Simulation summary

crystal, space group, theory, formation energy [eV per atom]
orthorhombic RuPt₅, "Cmmm, no. 65", SOGGA11, 0.02
rhombohedral Au₃C, "R-3m, no. 166", DFT (PBEsol), 0.86